DFT results

crystal, space group, case, functional, remark, result, observed
LiHSe, Amm2, -, HSE06, -, "calculated direct gap E_g,dir 3.323 eV", -
CsRbK₂ZnSb₂, R3m, -, LDA, -, cell volume per atom 43 Å^3/atom, -
HfZrCSb, P6₃mc, -, HSE06, -, formation enthalpy -0.9 eV per atom, -
Mn₄HgSTe₄, R3m, -, r2SCAN, not the ground state, calculated band-gap energy 0.4 eV, -
Na₂LiSb, P6₃/mmc, -, PBEsol, without LO-TO splitting, highest-frequency Γ mode without LO–TO splitting 319 cm^-1, -
ScTi₂Zn₆, P6/mmm, -, HSE06, doubtful: it includes the strain energy of another functional's geometry, formation enthalpy -0.2 eV per atom, -
NiAu₂Zn, Pmmm, -, MACE-MPA-0 (machine-learned potential), -, cell volume per atom 15 Å^3/atom, -
HfSeTe, P3m1, pressure: 3 GPa, r2SCAN+rVV10, -, density of states N(E) averaged over approximately E_F ± 0.2 eV 0.143 states/eV per atom, -
BaMg₂P₂, Fddd, -, PET-OMAD-S (machine-learned potential), -, cell volume per atom 25 Å^3/atom, -
SnZnS₂, R3m, (0001) plane strained biaxially by +0.75%, HSE06, -, "calculated direct gap E_g,dir 1.723 eV", -
Ca₃Ag₂, Immm, -, PBEsol, -, frequency of the lowest Γ-point optical mode (negative values denote imaginary frequencies) 54.85 cm^-1, -
Au₂ZnSiS₄, Pmn2₁, -, PBEsol, -, cell volume per atom 20 Å^3/atom, -
TiTaCo₂Si₂, Amm2, (010) plane strained biaxially by -3.6%, PBEsol, -, frequency of the lowest Γ-point optical mode (negative values denote imaginary frequencies) 95.54 cm^-1, -
Mo2RuAl9, P312, -, r2SCAN, -, cell volume per atom 15 Å^3/atom, -
scheelite-type strontium molybdate, I4₁/a, -, r2SCAN+D3(BJ)-ATM, -, average ε_∞ 3.483; n_∞ (orientational average) 1.866; refractive index difference n_e − n_o 0.003, refractive index 1.91 (at 589 nm)
Al₂SSe₂, Cc, (010) plane strained biaxially by +2%, LDA, -, strain energy E_s 3.944 meV/atom; mean in-plane stress (negative in compression) 1.397 GPa, -